## orthorhombic CaLiN (space group Pnma)
r2SCAN results
electron DOS effective mass: 0.32 mₑ
electron effective density of states (Nc) at 300 K: 4.6e+18 per cm³
energy of the next conduction band above the lowest one: 0.67 eV
hole effective mass: 2.8 mₑ
density of states effective mass of holes: 3.9 mₑ
300 K effective density of valence-band states NV: 1.9e+20 per cm³

## cubic RhPTe (space group P213)
r2SCAN results
electron DOS effective mass: 5.7 mₑ
electron effective density of states (Nc) at 300 K: 3.4e+20 per cm³
energy of the next conduction band above the lowest one: 0.00 eV
hole effective mass: 0.33 mₑ
density of states effective mass of holes: 1.7 mₑ
300 K effective density of valence-band states NV: 5.8e+19 per cm³

## Cs2Cu2ThTe4 (space group C2/m)
r²SCAN+rVV10 results
electron DOS effective mass: 0.77 mₑ
electron effective density of states (Nc) at 300 K: 1.7e+19 per cm³
energy of the next conduction band above the lowest one: 0.97 eV
hole effective mass: 0.74 mₑ
density of states effective mass of holes: 2.0 mₑ
300 K effective density of valence-band states NV: 7.1e+19 per cm³

## Na3CeI6 (space group C2)
r²SCAN+U results
electron DOS effective mass: 28 mₑ
electron effective density of states (Nc) at 300 K: 3.7e+21 per cm³
energy of the next same-spin conduction band above the lowest conduction band: 0.00 eV
exchange splitting between the conduction band minima of the two spin channels: 0.88 eV
density of states effective mass of holes: 21 mₑ
300 K effective density of valence-band states NV: 2.4e+21 per cm³

## orthorhombic ZnCs2Ge2O6 (space group C2221)
r2SCAN results
electron DOS effective mass: 0.39 mₑ
electron effective density of states (Nc) at 300 K: 6.1e+18 per cm³
energy of the next conduction band above the lowest one: 1.27 eV
hole effective mass: 9.3 mₑ
density of states effective mass of holes: 10 mₑ
300 K effective density of valence-band states NV: 7.9e+20 per cm³

## monoclinic C17H12FNO3 (space group P21)
r²SCAN+rVV10 results
electron DOS effective mass: 5.9 mₑ
electron effective density of states (Nc) at 300 K: 3.6e+20 per cm³
energy of the next conduction band above the lowest one: 0.00 eV
hole effective mass: 7.1 mₑ
density of states effective mass of holes: 8.7 mₑ
300 K effective density of valence-band states NV: 6.5e+20 per cm³

## rhombohedral BaMgSe2O8 (space group R-3)
r2SCAN results
electron DOS effective mass: 0.56 mₑ
electron effective density of states (Nc) at 300 K: 1e+19 per cm³
energy of the next conduction band above the lowest one: 1.11 eV
hole effective mass: 5.6 mₑ
density of states effective mass of holes: 9.3 mₑ
300 K effective density of valence-band states NV: 7.1e+20 per cm³

## monoclinic MoTlLiCl6 (space group C2)
r²SCAN+U+rVV10 results
electron DOS effective mass: 2.0 mₑ
electron effective density of states (Nc) at 300 K: 7.1e+19 per cm³
energy of the next same-spin conduction band above the lowest conduction band: 2.13 eV
exchange splitting between the conduction band minima of the two spin channels: 1.30 eV
hole effective mass: 1.4 mₑ
density of states effective mass of holes: 1.6 mₑ

## triclinic C38H32F2N2Si2 (space group P-1)
r²SCAN+rVV10 results
electron DOS effective mass: 4.2 mₑ
electron effective density of states (Nc) at 300 K: 2.1e+20 per cm³
energy of the next conduction band above the lowest one: 1.44 eV
hole effective mass: 29 mₑ
density of states effective mass of holes: 12 mₑ
300 K effective density of valence-band states NV: 1e+21 per cm³

## monoclinic RuSbTe (space group P21)
r2SCAN results
electron DOS effective mass: 5.8 mₑ
electron effective density of states (Nc) at 300 K: 3.5e+20 per cm³
energy of the next conduction band above the lowest one: 0.00 eV
hole effective mass: 1.3 mₑ
density of states effective mass of holes: 1.5 mₑ
300 K effective density of valence-band states NV: 4.7e+19 per cm³

## PbIF (space group P4/nmm)
r²SCAN+rVV10 results
electron DOS effective mass: 0.39 mₑ
electron effective density of states (Nc) at 300 K: 6.1e+18 per cm³
energy of the next conduction band above the lowest one: 1.58 eV
hole effective mass: 0.91 mₑ
density of states effective mass of holes: 0.86 mₑ
300 K effective density of valence-band states NV: 2e+19 per cm³

## tetragonal PbCs2F4 (space group I4/mmm)
r2SCAN results
electron DOS effective mass: 0.94 mₑ
electron effective density of states (Nc) at 300 K: 2.3e+19 per cm³
energy of the next conduction band above the lowest one: 0.11 eV
hole effective mass: 0.63 mₑ
density of states effective mass of holes: 1.7 mₑ
300 K effective density of valence-band states NV: 5.7e+19 per cm³

## BaCr(AsO4)2 (space group C2/m)
r²SCAN+U results
electron DOS effective mass: 5.9 mₑ
electron effective density of states (Nc) at 300 K: 3.6e+20 per cm³
energy of the next same-spin conduction band above the lowest conduction band: 1.89 eV
hole effective mass: 7.6 mₑ
density of states effective mass of holes: 5.9 mₑ
300 K effective density of valence-band states NV: 3.6e+20 per cm³

## monoclinic Ca2TiO9P2 (space group Cc)
r2SCAN results
electron DOS effective mass: 5.9 mₑ
electron effective density of states (Nc) at 300 K: 3.6e+20 per cm³
energy of the next conduction band above the lowest one: 0.02 eV
hole effective mass: 4.7 mₑ
density of states effective mass of holes: 5.3 mₑ
300 K effective density of valence-band states NV: 3.1e+20 per cm³

## trigonal MoAl2Ba3O8 (space group P-3m1)
r²SCAN+U results
electron DOS effective mass: 6.3 mₑ
electron effective density of states (Nc) at 300 K: 3.9e+20 per cm³
energy of the next same-spin conduction band above the lowest conduction band: 1.05 eV
hole effective mass: 5.3 mₑ
density of states effective mass of holes: 8.3 mₑ
300 K effective density of valence-band states NV: 6e+20 per cm³

## tetragonal YLa4N5 (space group I4)
r2SCAN results
electron DOS effective mass: 0.39 mₑ
electron effective density of states (Nc) at 300 K: 6.1e+18 per cm³
energy of the next conduction band above the lowest one: 1.00 eV
hole effective mass: 0.92 mₑ
density of states effective mass of holes: 2.9 mₑ
300 K effective density of valence-band states NV: 1.3e+20 per cm³